First-principles data

Compound; Symmetry; Case; Functional; Remark; Result
Ra2SiO4; Pnma; (001) surface; r2SCAN meta-GGA; -; ionization potential (IP) 4.0 eV
cubic tantalum iron antimonide Ta4Fe5Sb4; P-43m; j: 0.2, double counting: fixed, bands: r2scan, kelvin: 600; r2SCAN+DMFT at 600 K with J = 0.2 eV and a fixed double counting; with mostly assumed scattering; "S²σ (paramagnetic, DMFT, T = 600 K) 3.6 μW/(cm K²); electronic contribution to the thermal conductivity of the paramagnetic phase at 600 K (DMFT) 1.0 W/(m·K)"
NaNO2; Imm2; -; the Bethe-Salpeter equation (on r2SCAN's bands); -; "Bethe-Salpeter binding energy Eb of the first singlet exciton 4.425 eV; splitting between the lowest singlet and the lowest bright exciton 2854 meV; energy of the first non-dark singlet exciton relative to the lowest singlet 0.000 meV; total oscillator strength f_tot of the first bright exciton 0.22 per nm³; first bright exciton's oscillator strength in its most strongly absorbed polarisation 0.7 per nm³; exciton singlet–triplet splitting 1071.0 meV"
tetragonal magnesium beryllium selenide MgBeSe2; I-42d; temperature: 300; Boltzmann equation in PET-MAD, on a structure that the potential relaxed and DFT didn't; -; "directionally averaged lattice contribution to the thermal conductivity at room temperature (MLFF + BTE) 20.37 W/(m·K); lattice thermal conductivity along the most conductive direction at room temperature from the Boltzmann transport equation with a machine-learned potential 21.28 W/(m·K); lattice thermal conductivity along the least conductive direction at room temperature (BTE, machine-learned potential) 18.53 W/(m·K); MLIP-based Boltzmann-transport lattice thermal conductivity anisotropy (highest/lowest direction) at room temperature 1.15; MLIP-BTE average κ_lat at room temperature with no isotope scattering 22.49 W/(m·K); MLIP-predicted mean relative line width of the phonon modes at room temperature from the Peierls-Boltzmann equation 0.56 %"
monoclinic Ba13GeO14; P21/m; -; r2SCAN meta-GGA; -; net magnetic moment μ 0.0 Bohr magnetons per atom
BiInSi2Te6; R3; -; r2SCAN+rVV10; -; formation energy from the elements -0.3 eV per atom
hexagonal scandium zinc aluminum boride Sc3Zn2AlB12; P6/mmm; -; r2SCAN meta-GGA; -; mean atomic volume 9 Å³/atom
orthorhombic Zn2Ni2PdPtO8; P2221; temperature: 300, grain: 50; r2SCAN+U; without scattering by spins; "largest eigenvalue of κ_lat (r2SCAN+U, phonon BTE, T = 300 K) 34.01 W/(m·K); r2SCAN+U BTE mean phonon thermal conductivity at room temperature neglecting phonon-isotope scattering 33.51 W/(m·K); lattice thermal conductivity along the a axis at room temperature from the Boltzmann transport equation with r2SCAN+U 32.47 W/(m·K); b-axis κL at room temperature from the phonon BTE with r2SCAN+U 31.79 W/(m·K); c-axis lattice thermal conductivity at room temperature from the Boltzmann transport equation with r2SCAN+U 34.01 W/(m·K)"
cubic NiBe7 intermetallic; Fm-3m; spin-orbit: if heavy; anisotropic Eliashberg theory in r2SCAN; -; r2SCAN superconducting critical temperature from the anisotropic Eliashberg equations with any spin–orbit coupling (SOC) correction applied 0.9 K
monoclinic potassium thallium lanthanum sulfide KTl2LaS3; P21/m; -; DD-RSH-CAM with spin-orbit coupling; -; computed bandgap 2.5 eV
orthorhombic KBaPrTeS2; Cmcm; -; r2SCAN+rVV10; -; "shear modulus G 24 GPa; modulus of elasticity 61 GPa"
rhombohedral hafnium zirconium carbide Hf2Zr6C3; R-3m; -; r2SCAN meta-GGA; -; net magnetic moment μ 0.0 Bohr magnetons per atom
Ba2PtIrO6; C2/m; -; r2SCAN meta-GGA; -; net magnetic moment μ 0.0 Bohr magnetons per atom
tetragonal calcium cobalt silicide CaCo2Si2; I4/mmm; -; r2SCAN meta-GGA; -; mean atomic volume 15 Å³/atom
tetragonal NiZnGa4 intermetallic; P4/mmm; (100) surface, spin polarisation off; GGA-PBEsol; -; work function 4.3 eV
tetragonal magnesium iridium hydride MgIrH2(110) surface; P4/mmm; -; GGA-PBEsol; perhaps lowered by a distortion; surface energy γ 1.2 J/m2